Relaxed structures from a DFT study of Si on P's site in InAl3P4 (P-43m)

They can include metastable forms and reference structures, such as a clean host or a free molecule. Learned potentials proposed many of the starting structures, and made any amorphous part.

A periodic cell (Al18In6P23Si, charge +1), relaxed in HSE06:
48
Lattice="-5.5794 -5.5794 5.5794 -5.5794 5.5794 5.5794 -5.5794 0 -11.1589" pbc="T T T"
P -7.061 -1.449 -9.642
P -7.095 1.452 -6.998
Al -8.326 -2.735 -5.696
In -5.554 0.021 -5.602
Al -8.377 2.784 -5.535
P -7.026 -1.443 -4.159
P -9.713 1.44 -4.133
Si -9.544 -3.956 -3.965
Al -11.336 -2.766 -2.789
Al -5.584 -2.785 -2.812
Al -8.366 -0.006 -2.814
Al -2.806 0.003 -2.811
Al -11.118 2.78 -2.791
Al -5.569 2.764 -2.791
P -7.042 -4.122 -1.48
P -9.717 -1.49 -1.518
P -4.126 -1.447 -1.464
P -7.042 1.446 -1.462
P -12.576 1.459 -1.493
P -15.24 -1.421 -1.441
P -9.697 4.088 -1.42
Al -8.375 -2.789 -0.03
In -11.154 -0.009 -0.017
In -5.59 0.003 -0.012
Al -8.361 2.765 0.019
P -9.691 -4.112 1.436
P -12.568 -1.489 1.441
P -7.061 -1.438 1.432
P -4.149 1.483 1.436
P -9.713 1.444 1.451
P -7.034 4.14 1.457
Al -5.591 -2.743 2.755
Al -13.908 -0.119 2.817
Al -8.377 0.013 2.786
Al -2.837 0.053 2.788
Al -5.598 2.805 2.79
P -7.061 -4.054 4.112
P -9.722 -1.44 4.104
P -4.147 -1.415 4.085
P -7.042 1.474 4.13
In -5.81 5.412 5.398
Al -8.419 -2.742 5.581
In -11.168 0.004 5.564
In -5.591 0.006 5.573
Al -8.392 2.793 5.574
P -7.105 -1.396 7.016
P -9.746 1.476 7.025
Al -8.384 0.07 8.351

A periodic cell (Al18In6P23Si, charge -1), relaxed in HSE06:
48
Lattice="-5.5794 -5.5794 5.5794 -5.5794 5.5794 5.5794 -5.5794 0 -11.1589" pbc="T T T"
P -7.057 1.464 -7.031
In -11.119 -5.551 -5.555
Al -8.365 -2.773 -5.603
In -11.15 -0.023 -5.578
In -5.568 0.017 -5.613
Al -8.379 2.791 -5.582
Si -9.688 -4.109 -4.112
P -7.011 -1.424 -4.146
P -9.705 1.45 -4.131
Al -11.176 -2.775 -2.788
Al -5.598 -2.782 -2.788
Al -8.369 -0.006 -2.794
Al -2.785 -0.002 -2.804
Al -11.158 2.788 -2.805
Al -5.566 2.771 -2.804
P -4.119 -1.46 -1.463
P -7.029 1.448 -1.455
P -12.599 1.462 -1.47
P -7.018 -4.139 -1.436
P -9.718 -1.426 -1.436
P -9.696 4.092 -1.439
Al -8.367 -2.779 -0.016
In -11.173 0.017 0.015
In -5.57 -0.008 -0.011
Al -8.375 2.768 0.011
P -9.688 -4.131 1.435
P -7.035 -1.445 1.449
P -4.122 1.458 1.427
P -7.029 4.111 1.45
P -12.596 -1.478 1.458
P -9.711 1.454 1.478
Al -5.589 -2.784 2.797
Al -13.945 -0.025 2.797
Al -8.37 -0.001 2.796
Al -2.779 0.011 2.759
Al -5.572 2.776 2.784
P -7.039 -4.144 4.112
P -9.706 -1.459 4.122
P -4.115 -1.428 4.088
P -7.028 1.444 4.131
P -4.14 4.111 4.111
Al -8.353 -2.788 5.565
In -11.147 -0.003 5.591
Al -8.371 2.782 5.583
P -7.061 -1.431 7.038
P -9.714 1.46 7.043
P -7.036 4.118 7.009
Al -8.383 0.01 8.382

A periodic cell (Al18In6P23Si, net moment 1 μB), relaxed in HSE06 with forces of up to 0.10 eV/Å left:
48
Lattice="-5.5794 -5.5794 5.5794 -5.5794 5.5794 5.5794 -5.5794 0 -11.1589" pbc="T T T"
P -7.033 -1.453 -9.675
P -7.07 1.455 -7.009
Al -8.343 -2.769 -5.658
In -5.556 0.008 -5.598
Al -8.365 2.788 -5.552
P -7.028 -1.445 -4.155
Si -9.636 -4.076 -4.078
P -9.698 1.444 -4.129
Al -11.261 -2.784 -2.8
Al -5.592 -2.786 -2.805
Al -8.364 -0.013 -2.802
Al -2.791 -0.005 -2.789
Al -11.126 2.782 -2.792
Al -5.552 2.76 -2.792
P -7.031 -4.131 -1.462
P -9.72 -1.471 -1.487
P -4.123 -1.466 -1.459
P -7.035 1.448 -1.461
P -12.573 1.454 -1.484
P -15.257 -1.442 -1.445
P -9.684 4.09 -1.429
Al -8.368 -2.785 -0.025
In -11.15 -0.006 -0.002
In -5.57 0.004 -0.007
Al -8.364 2.764 0.018
P -9.675 -4.127 1.44
P -7.034 -1.45 1.437
P -12.565 -1.495 1.457
P -9.703 1.446 1.47
P -4.129 1.479 1.45
P -7.035 4.124 1.461
Al -5.579 -2.765 2.781
Al -13.916 -0.078 2.799
Al -8.362 -0.002 2.787
Al -2.799 0.03 2.78
Al -5.584 2.803 2.8
P -7.044 -4.094 4.115
P -9.706 -1.448 4.116
P -4.125 -1.419 4.091
P -7.034 1.459 4.127
In -5.643 5.548 5.54
Al -8.385 -2.767 5.576
In -11.159 0.001 5.578
In -5.581 -0.007 5.581
Al -8.363 2.796 5.583
P -7.088 -1.415 7.03
P -9.72 1.473 7.029
Al -8.38 0.044 8.368

A periodic cell (Al18In6P23Si, charge +1, net moment 2 μB), relaxed in HSE06:
48
Lattice="-5.5794 -5.5794 5.5794 -5.5794 5.5794 5.5794 -5.5794 0 -11.1589" pbc="T T T"
P -7.049 -1.451 -9.674
P -7.088 1.434 -6.991
Al -8.24 -2.767 -5.685
In -5.564 0.011 -5.587
Al -8.39 2.783 -5.561
Si -9.68 -4.037 -4.074
P -7.019 -1.456 -4.124
P -9.704 1.443 -4.13
Al -8.375 -0.007 -2.798
Al -2.784 -0.01 -2.79
Al -11.131 2.787 -2.819
Al -5.564 2.762 -2.785
Al -11.295 -2.761 -2.726
P -7.029 -4.095 -1.463
P -9.708 -1.469 -1.47
P -15.263 -1.438 -1.451
P -4.118 -1.448 -1.452
P -12.558 1.432 -1.51
P -7.038 1.444 -1.463
P -9.704 4.122 -1.461
Al -8.381 -2.783 0.002
In -11.134 0.004 -0.006
In -5.581 0.002 -0.001
Al -8.351 2.781 0
P -12.566 -1.493 1.424
P -7.044 -1.446 1.446
P -9.694 1.458 1.449
P -9.688 -4.134 1.456
P -4.134 1.46 1.46
P -7.031 4.129 1.453
Al -5.592 -2.778 2.77
Al -13.809 -0.112 2.85
Al -8.367 0.007 2.787
Al -2.818 0.006 2.798
Al -11.13 2.799 2.78
Al -5.588 2.796 2.797
P -7.053 -4.09 4.118
P -9.707 -1.452 4.109
P -4.139 -1.473 4.126
P -7.031 1.455 4.128
In -5.661 5.537 5.521
Al -8.401 -2.776 5.582
In -11.149 -0.014 5.576
In -5.583 -0.006 5.581
Al -8.364 2.795 5.569
P -7.074 -1.435 7.02
P -9.717 1.476 7.022
Al -8.385 0.023 8.347

A periodic cell (Al18In6P23Si, charge +3, net moment 2 μB), relaxed in HSE06 with forces of up to 0.16 eV/Å left:
48
Lattice="-5.5794 -5.5794 5.5794 -5.5794 5.5794 5.5794 -5.5794 0 -11.1589" pbc="T T T"
P -7.066 -1.48 -9.667
P -7.061 1.427 -7.05
Al -8.21 -2.637 -5.716
In -5.529 0.065 -5.625
Al -8.396 2.742 -5.593
P -9.721 1.438 -4.152
P -6.999 -1.383 -4.127
Si -8.992 -3.693 -3.406
Al -2.797 -0.003 -2.784
Al -8.366 0.062 -2.8
Al -11.169 2.733 -2.827
Al -5.549 2.73 -2.78
Al -11.302 -2.632 -2.635
P -7.269 -4.019 -1.696
P -15.241 -1.461 -1.486
P -4.126 -1.457 -1.461
P -12.646 1.43 -1.502
P -9.693 -1.385 -1.436
P -7.026 1.452 -1.449
P -9.778 4.001 -1.388
Al -8.413 -2.747 0.033
In -5.582 -0.012 -0.01
In -11.206 0.064 0.019
Al -8.358 2.728 0.03
P -12.536 -1.572 1.376
P -7.032 -1.46 1.443
P -4.143 1.452 1.439
P -7.074 4.13 1.447
P -9.675 -4.134 1.456
P -9.701 1.431 1.47
Al -11.114 2.83 2.732
Al -5.585 -2.784 2.765
Al -8.351 -0.008 2.782
Al -2.83 0.01 2.765
Al -5.588 2.782 2.758
Al -13.825 -0.437 2.907
P -7.049 -4.074 4.122
P -9.698 -1.464 4.079
P -4.15 -1.449 4.117
P -7.041 1.47 4.098
In -5.8 5.354 5.364
Al -8.384 2.773 5.546
Al -8.405 -2.783 5.598
In -11.153 -0.096 5.567
In -5.601 0.018 5.551
P -7.048 -1.435 7.009
P -9.774 1.468 6.965
Al -8.42 0.023 8.3

A periodic cell (Al18In6P23Si, charge +3), relaxed in DD-RSH-CAM:
48
Lattice="-5.5794 -5.5794 5.5794 -5.5794 5.5794 5.5794 -5.5794 0 -11.1589" pbc="T T T"
P -7.092 -1.48 -9.644
P -9.712 -1.508 -6.988
P -7.201 1.382 -6.937
In -5.435 0.148 -5.664
Al -8.226 -2.628 -5.506
Al -8.493 2.759 -5.544
P -6.841 -1.275 -4.199
P -9.764 1.432 -4.104
Si -9.141 -3.428 -3.258
Al -8.265 0.081 -2.883
Al -2.799 0.003 -2.799
Al -11.211 2.733 -2.789
Al -5.535 2.752 -2.816
Al -11.491 -2.826 -2.647
P -7.265 -4.014 -1.787
P -9.586 -1.538 -1.675
P -4.112 -1.489 -1.496
P -6.993 1.468 -1.476
P -12.695 1.466 -1.444
P -9.763 4.003 -1.404
In -11.202 -0.013 -0.103
Al -8.338 -2.741 -0.003
In -5.547 -0.009 -0.043
Al -8.349 2.713 0.001
P -9.608 -4.063 1.436
P -12.566 -1.552 1.352
P -6.991 -1.449 1.427
P -9.693 1.355 1.381
P -7.085 4.116 1.443
P -4.145 1.45 1.453
Al -11.087 2.829 2.635
Al -5.583 -2.783 2.794
Al -8.334 -0.011 2.758
Al -2.883 -0.03 2.804
Al -5.6 2.776 2.772
Al -13.743 -0.448 3.004
P -7.074 -4.067 4.122
P -9.695 -1.453 4.061
P -7.04 1.449 4.107
In -5.822 5.398 5.418
Al -8.377 2.771 5.546
Al -8.424 -2.778 5.601
In -11.108 -0.116 5.617
In -5.594 -0.016 5.564
P -7.079 -1.441 7.033
P -9.758 1.483 6.993
Al -8.425 0.034 8.344
P -9.705 -1.438 9.695

A periodic cell (Al18In6P23Si, charge +2, net moment 1 μB), relaxed in DD-RSH-CAM:
48
Lattice="-5.5794 -5.5794 5.5794 -5.5794 5.5794 5.5794 -5.5794 0 -11.1589" pbc="T T T"
P -7.069 -1.476 -9.647
P -9.699 -1.475 -7.028
P -7.093 1.438 -7.008
Al -8.23 -2.703 -5.616
In -5.504 0.09 -5.606
Al -8.402 2.756 -5.564
P -6.954 -1.348 -4.158
P -9.72 1.439 -4.134
Si -9.27 -3.871 -3.685
Al -5.561 -2.746 -2.863
Al -8.343 0.034 -2.818
Al -2.778 -0.002 -2.78
Al -11.163 2.739 -2.805
Al -5.537 2.747 -2.781
Al -11.301 -2.741 -2.679
P -7.242 -4.044 -1.691
P -4.125 -1.459 -1.469
P -15.24 -1.442 -1.464
P -9.692 -1.429 -1.49
P -12.635 1.448 -1.504
P -7.02 1.455 -1.457
P -9.762 4.002 -1.369
Al -8.388 -2.744 -0.006
In -11.187 0.036 -0.021
In -5.565 0.005 -0.004
Al -8.35 2.724 0.037
P -12.545 -1.545 1.396
P -7.025 -1.454 1.439
P -7.053 4.14 1.44
P -9.633 -4.099 1.46
P -9.708 1.424 1.464
P -4.13 1.472 1.463
Al -5.571 -2.772 2.771
Al -8.355 -0.006 2.781
Al -2.832 0.008 2.799
Al -5.593 2.801 2.78
Al -13.875 -0.388 2.899
P -7.033 -4.067 4.136
P -9.703 -1.447 4.099
P -7.038 1.463 4.112
In -11.21 -0.02 5.508
In -5.749 5.414 5.451
Al -8.401 -2.766 5.602
In -5.583 -0.003 5.558
Al -8.38 2.784 5.553
P -7.051 -1.44 7.027
P -9.769 1.465 6.97
Al -8.405 0.031 8.314

A periodic cell (Al18In6P23Si, charge +1), relaxed in DD-RSH-CAM:
48
Lattice="-5.5794 -5.5794 5.5794 -5.5794 5.5794 5.5794 -5.5794 0 -11.1589" pbc="T T T"
P -7.063 -1.451 -9.638
P -7.097 1.454 -7
Al -8.327 -2.735 -5.696
In -5.551 0.022 -5.603
Al -8.377 2.784 -5.536
P -7.027 -1.443 -4.157
P -9.711 1.443 -4.131
Si -9.545 -3.958 -3.965
Al -11.339 -2.767 -2.792
Al -5.585 -2.784 -2.813
Al -8.366 -0.005 -2.815
Al -2.803 0.003 -2.808
Al -11.12 2.779 -2.791
Al -5.569 2.763 -2.792
P -7.047 -4.12 -1.485
P -9.714 -1.494 -1.523
P -4.124 -1.45 -1.467
P -7.045 1.448 -1.464
P -12.58 1.461 -1.495
P -15.236 -1.422 -1.442
P -9.695 4.082 -1.422
Al -8.376 -2.789 -0.03
In -11.155 -0.01 -0.018
In -5.589 0.003 -0.012
Al -8.361 2.763 0.02
P -9.686 -4.11 1.44
P -12.57 -1.493 1.443
P -7.065 -1.44 1.434
P -4.147 1.486 1.439
P -9.712 1.445 1.453
P -7.037 4.137 1.459
Al -5.593 -2.744 2.754
Al -13.91 -0.123 2.815
Al -8.377 0.014 2.786
Al -2.837 0.053 2.788
Al -5.597 2.807 2.792
P -7.063 -4.051 4.111
P -9.72 -1.443 4.101
P -4.145 -1.419 4.082
P -7.044 1.476 4.128
In -5.799 5.424 5.412
Al -8.42 -2.742 5.581
In -11.168 0.004 5.562
In -5.59 0.005 5.572
Al -8.389 2.795 5.575
P -7.108 -1.397 7.016
P -9.744 1.48 7.026
Al -8.385 0.07 8.35

A periodic cell (Al18In6P23Si, charge -1), relaxed in DD-RSH-CAM:
48
Lattice="-5.5794 -5.5794 5.5794 -5.5794 5.5794 5.5794 -5.5794 0 -11.1589" pbc="T T T"
P -7.059 1.467 -7.037
In -11.121 -5.548 -5.553
Al -8.365 -2.774 -5.604
In -11.152 -0.021 -5.576
In -5.57 0.02 -5.611
Al -8.379 2.79 -5.583
Si -9.683 -4.105 -4.108
P -7.014 -1.429 -4.144
P -9.701 1.453 -4.128
Al -11.175 -2.775 -2.788
Al -5.597 -2.782 -2.788
Al -8.369 -0.008 -2.795
Al -2.785 -0.004 -2.804
Al -11.157 2.789 -2.805
Al -5.564 2.772 -2.804
P -4.119 -1.462 -1.464
P -12.601 1.465 -1.475
P -7.032 1.451 -1.461
P -7.021 -4.136 -1.442
P -9.718 -1.427 -1.437
P -9.696 4.09 -1.44
Al -8.367 -2.78 -0.018
In -11.175 0.02 0.017
In -5.572 -0.005 -0.009
Al -8.375 2.767 0.009
P -9.684 -4.127 1.438
P -4.118 1.462 1.43
P -12.599 -1.483 1.46
P -7.037 -1.45 1.451
P -9.707 1.457 1.482
P -7.032 4.106 1.452
Al -5.588 -2.784 2.797
Al -13.945 -0.027 2.796
Al -8.37 -0.003 2.796
Al -2.779 0.008 2.758
Al -5.571 2.776 2.784
P -7.042 -4.141 4.107
P -9.705 -1.461 4.121
P -4.114 -1.43 4.087
P -7.031 1.448 4.126
P -4.139 4.11 4.11
Al -8.353 -2.789 5.563
In -11.149 0 5.593
Al -8.371 2.782 5.582
P -7.064 -1.436 7.04
P -9.71 1.463 7.047
P -7.038 4.113 7.011
Al -8.383 0.008 8.382

A periodic cell (Al18In6P23Si, net moment 1 μB), relaxed in DD-RSH-CAM with forces of up to 0.10 eV/Å left:
48
Lattice="-5.5794 -5.5794 5.5794 -5.5794 5.5794 5.5794 -5.5794 0 -11.1589" pbc="T T T"
P -7.035 -1.455 -9.673
P -7.073 1.457 -7.01
Al -8.342 -2.768 -5.661
In -5.556 0.008 -5.599
Al -8.366 2.788 -5.551
P -7.03 -1.446 -4.153
Si -9.631 -4.072 -4.073
P -9.697 1.446 -4.127
Al -11.263 -2.783 -2.799
Al -5.592 -2.786 -2.805
Al -8.364 -0.012 -2.802
Al -2.791 -0.004 -2.789
Al -11.126 2.782 -2.793
Al -5.552 2.759 -2.791
P -7.034 -4.129 -1.465
P -9.717 -1.474 -1.49
P -4.12 -1.469 -1.462
P -7.036 1.45 -1.462
P -12.574 1.456 -1.487
P -15.254 -1.445 -1.447
P -9.682 4.086 -1.43
Al -8.368 -2.785 -0.025
In -11.15 -0.006 -0.002
In -5.569 0.003 -0.007
In -0.06 -0.029 -0.037
Al -8.364 2.763 0.019
P -9.673 -4.126 1.442
P -7.037 -1.451 1.439
P -12.566 -1.498 1.459
P -9.702 1.447 1.473
P -4.127 1.482 1.452
P -7.038 4.123 1.463
Al -5.58 -2.765 2.781
Al -13.916 -0.081 2.8
Al -8.362 -0.002 2.788
Al -2.799 0.03 2.779
Al -5.584 2.803 2.8
P -7.046 -4.093 4.114
P -9.704 -1.451 4.113
P -4.123 -1.42 4.087
P -7.036 1.461 4.126
Al -8.385 -2.767 5.575
In -11.16 0 5.578
In -5.581 -0.007 5.581
Al -8.363 2.796 5.583
P -7.091 -1.416 7.032
P -9.719 1.475 7.031
Al -8.381 0.044 8.369

A periodic cell (Al18In6P23Si, charge +1, net moment 2 μB), relaxed in DD-RSH-CAM:
48
Lattice="-5.5794 -5.5794 5.5794 -5.5794 5.5794 5.5794 -5.5794 0 -11.1589" pbc="T T T"
P -7.051 -1.453 -9.673
P -7.092 1.436 -6.992
Al -8.241 -2.766 -5.688
In -5.565 0.01 -5.588
Al -8.391 2.784 -5.56
Si -9.671 -4.031 -4.067
P -7.022 -1.459 -4.122
P -9.702 1.444 -4.129
Al -8.375 -0.007 -2.798
Al -2.784 -0.011 -2.79
Al -11.13 2.787 -2.82
Al -5.564 2.761 -2.785
Al -11.297 -2.761 -2.726
P -7.033 -4.093 -1.467
P -9.706 -1.473 -1.474
P -4.116 -1.451 -1.454
P -15.261 -1.44 -1.453
P -12.559 1.434 -1.513
P -7.04 1.446 -1.465
P -9.702 4.117 -1.461
Al -8.382 -2.783 0.002
In -11.135 0.003 -0.006
In -5.581 0.002 -0.001
Al -8.351 2.78 0.002
P -12.567 -1.496 1.426
P -7.047 -1.447 1.448
P -9.686 -4.133 1.458
P -9.692 1.459 1.452
P -4.132 1.463 1.462
P -7.033 4.127 1.455
Al -5.593 -2.778 2.771
Al -8.367 0.007 2.788
Al -2.817 0.007 2.796
Al -11.13 2.799 2.78
Al -5.588 2.796 2.797
Al -13.81 -0.115 2.851
P -7.055 -4.089 4.116
P -9.705 -1.455 4.106
P -4.136 -1.474 4.121
P -7.033 1.456 4.127
In -5.656 5.541 5.525
Al -8.401 -2.776 5.582
In -11.149 -0.013 5.575
In -5.583 -0.007 5.581
Al -8.364 2.795 5.569
P -7.077 -1.436 7.022
P -9.716 1.48 7.024
Al -8.386 0.023 8.347

A periodic cell (Al18In6P23Si, charge +3, net moment 2 μB), relaxed in DD-RSH-CAM with forces of up to 0.12 eV/Å left:
48
Lattice="-5.5794 -5.5794 5.5794 -5.5794 5.5794 5.5794 -5.5794 0 -11.1589" pbc="T T T"
P -7.068 -1.48 -9.666
P -7.066 1.429 -7.05
Al -8.211 -2.639 -5.718
In -5.53 0.065 -5.625
Al -8.397 2.743 -5.593
P -9.719 1.44 -4.151
P -7.004 -1.386 -4.125
Si -8.994 -3.694 -3.409
Al -2.795 -0.003 -2.783
Al -8.366 0.063 -2.8
Al -11.169 2.734 -2.829
Al -5.548 2.73 -2.779
Al -11.303 -2.634 -2.636
P -7.275 -4.019 -1.701
P -15.24 -1.461 -1.486
P -4.123 -1.46 -1.464
P -12.647 1.432 -1.506
P -7.027 1.453 -1.45
P -9.69 -1.389 -1.44
P -9.777 3.996 -1.389
Al -8.413 -2.748 0.033
In -5.582 -0.013 -0.01
In -11.206 0.064 0.018
Al -8.358 2.728 0.03
P -12.536 -1.576 1.377
P -7.034 -1.463 1.446
P -4.141 1.454 1.441
P -7.075 4.129 1.449
P -9.672 -4.132 1.46
P -9.698 1.432 1.473
Al -11.115 2.829 2.732
Al -5.585 -2.785 2.766
Al -8.351 -0.008 2.784
Al -2.829 0.01 2.764
Al -5.587 2.784 2.759
Al -13.829 -0.44 2.904
P -7.049 -4.073 4.122
P -9.696 -1.467 4.078
P -4.149 -1.451 4.114
P -7.043 1.472 4.096
In -5.783 5.37 5.381
Al -8.384 2.773 5.547
Al -8.405 -2.783 5.599
In -11.159 -0.092 5.562
In -5.601 0.018 5.551
P -7.051 -1.436 7.012
P -9.774 1.469 6.966
Al -8.422 0.023 8.3
